Computed values

MgCu2SiSe3Te (Cm) | PET-OMat-S (machine-learned potential) | volume: 23.8 Å³/atom
Ta2Mo3Fe (#166) | PBEsol | volume: 15.7 Å³/atom
BaSr3Sb2O (#107) | r²SCAN | volume: 32.1 Å³/atom
La2Al2PbGe3 (#156) | PBEsol | volume: 24.3 Å³/atom